First-principles data

[r²SCAN] Al12Cd4BaTe3Se6S12 (Fmm2, No. 42), neutral V_Cd center: change in total cell magnetization due to one vacancy = 0.00 μ_B
[r2SCAN+rVV10] MgK2F4 (I4/mmm, No. 139): total magnetic moment per atom = 0.00 μB/atom
[r²SCAN] (2 1 0) ordered Ge0.625Si0.375 surface (P-43m, No. 215): surface formation energy = 1.32 J m⁻²
[r²SCAN] MoNa8K7C16 (Pm, No. 6): heat of formation = 0.23 eV atom⁻¹
[r2SCAN+rVV10] (1 1 0) SnAl2ZnRu4 surface (P4/mmm, No. 123): surface formation energy = 2.57 J m⁻²
[r²SCAN] MnTa48Si15 (P1, No. 1): cell volume per atom = 16.8 Å³ per atom
[r2SCAN+rVV10] (2 0 1) As2Se3 surface (C2/m, No. 12): surface formation energy = 0.22 J m⁻²
[r2SCANh] Mo7UBa24O48 (P-1, No. 2): heat of formation = -2.84 eV atom⁻¹
[r2SCAN+rVV10] SnCaTe2 (R-3m, No. 166): cell volume per atom = 32.5 Å³ per atom
[r²SCAN] Al2LiPN4 (Pmn2_1, No. 31): computed lowest direct bandgap = 5.39 eV
[r²SCAN] Ni3Sr4O10 (Pbca, No. 61): bulk modulus B_0 = 119 GPa
[r²SCAN] In2Zn5Cu4Ca (P4/mbm, No. 127): heat of formation = -0.21 eV atom⁻¹